Calculated properties

With HSE06, we obtain for a neutral Li_i center in AgAlSiTe4 in I-4, tetragonal (35-atom cell) (remark: doubtful: the k-mesh, or the interpolation on it, may be too coarse) a calculated max. energy gap near EF of 1.708 eV.